compound & space group & case & theory & calculated VBM–CBM gap [eV] \\
\hline
Mg1 P2 Zn2 & P-3m1 & (11-20) slab, 5.9 Å thick layer & HSE06 & 1.31 \\